crystal & space group & functional & result \\
\hline
CsPaSb2 & R-3m & r2SCAN+rVV10 & field gradient Vzz (Cs) -11.1 ×10²¹ V/m²; field gradient's asymmetry (Cs) 0.00; quadrupole coupling size (Cs) 0.922 MHz; highest NQR line (Cs) 0.198 MHz; field gradient Vzz (Pa) 13.4 ×10²¹ V/m²; field gradient's asymmetry (Pa) 0.00 \\
trigonal KBiMgF6 & #163 & r²SCAN & formation energy -3.1 eV per atom \\
Ti4ZnGaN2 & P-6m2 & r²SCAN & nearest neighbours (Ti–N) 2.07 Å; nearest neighbours (Ti–Ga) 2.77 Å; nearest neighbours (Ti–Zn) 2.80 Å \\
hexagonal NdRhIn & #189 & r²SCAN & volume 22 Å³ per atom \\
orthorhombic Ir2SnSi & #59 & r²SCAN & states at Fermi level with spin-orbit coupling 0.26 per eV per atom \\
rhombohedral Sc4Ru2GaSn & #166 & r²SCAN & electrons per atom (filled shells, Ga 4p) 2.6; band centre from the Fermi level (filled shells, Ga 4p) -2.60 eV; electrons per atom (filled shells, Sn 5s) 1.4; band centre from the Fermi level (filled shells, Sn 5s) -8.35 eV; electrons per atom (filled shells, Sn 5p) 3.2; band centre from the Fermi level (filled shells, Sn 5p) -3.17 eV \\
cubic CaY6Te8 & #225 & HSE06 & calculated band gap 0.0 eV \\
cubic LaMgCuAg & #216 & r²SCAN & states at the Fermi level per eV per atom of its element (La 5d) 2.49; states at the Fermi level per eV per atom of its element (La 4f) 0.14; states at the Fermi level per eV per atom of its element (Cu 3d) 0.17; states at the Fermi level per eV per atom of its element (Ag 4d) 0.093 \\
monoclinic Ba2ZnPN & #11 & r2SCAN+rVV10 & field gradient Vzz (N) 2.45 ×10²¹ V/m²; field gradient's asymmetry (N) 0.99; quadrupole coupling size (N) 1.21 MHz; highest NQR line (N) 1.21 MHz \\
ThPt2Ge2 & P4/nmm & r²SCAN & interband ε2 (0.5 eV) 37; interband ε2 (0.75 eV) 30; interband ε2 (1 eV) 22; interband ε2 (1.25 eV) 19; interband ε2 (1.5 eV) 18; interband ε2 (2 eV) 16 \\
orthorhombic LaIrPtAl5 & #44 & r²SCAN & nearest neighbours (Ir–Al) 2.36 Å; nearest neighbours (Pt–Al) 2.39 Å; nearest neighbours (La–Pt) 3.31 Å \\
La2Ru2Sn & C2/c & r²SCAN & bulk modulus 89 GPa \\
monoclinic V(BF4)2 & #12 & r2SCAN+U+rVV10 & effective density of valence states at 300 K 1.4e+21 per cm³; distance to the next valence band of its spin 0.02 eV \\
orthorhombic Zr2Rh5Sn & #55 & r²SCAN & formation energy -0.9 eV per atom \\
calcite-type YbBO3 & - & r²SCAN & mean electron effective mass 22.00 electron masses \\
rhombohedral KAg2IrCl6 & #148 & r2SCAN + SOC & valence spin splitting 0.00 meV; valence spin splitting coefficient α 0.00 eV Å; conduction spin splitting 0.00 meV; conduction spin splitting coefficient α 0.00 eV Å \\
Au6ZnIn & Fmmm & r²SCAN & calculated band gap 0.0 eV \\
tetragonal Y2RhAl4Ge2 & #139 & r²SCAN & resistivity times mean free path along worst axis 72.1 ×10⁻¹⁶ Ω m² \\
Y4Pd3Ga & Pmm2 & r²SCAN & colour CIELAB (L*) 78; colour CIELAB (a*) -3; colour CIELAB (b*) 9; colour CIELAB (C*) 10 \\
rhombohedral YPuAs2 & #166 & r²SCAN & states at Fermi level with spin-orbit coupling 0.20 per eV per atom \\
BaAu2Zn3 & C2/m & r²SCAN & unscreened plasma energy of free electrons 4.11 eV; least unscreened plasma energy over polarisations 2.32 eV; lowest plasmon 8.83 eV; plasmonic quality −ε1/ε2 at 633 nm 0.83; sunlight absorbed by an opaque piece 30 %; daylight through a 10 nm film 29 % \\
orthorhombic Fe3Ga & #71 & r²SCAN & calculated band gap 0.0 eV \\
monoclinic La2NiFeO6 & #12 & r2SCAN+U & nearest neighbours (Fe–O) 1.95 Å; nearest neighbours (Ni–O) 1.99 Å; nearest neighbours (La–O) 2.40 Å \\
orthorhombic CaMg2TcN4 & #31 & r²SCAN & electron density of states mass 4.9 m_e; effective density of conduction states at 300 K 2.7e+20 per cm³; distance to the next conduction band of its spin 0.00 eV; hole mass 5.3 m_e; hole density of states mass 9.7 m_e; effective density of valence states at 300 K 7.6e+20 per cm³ \\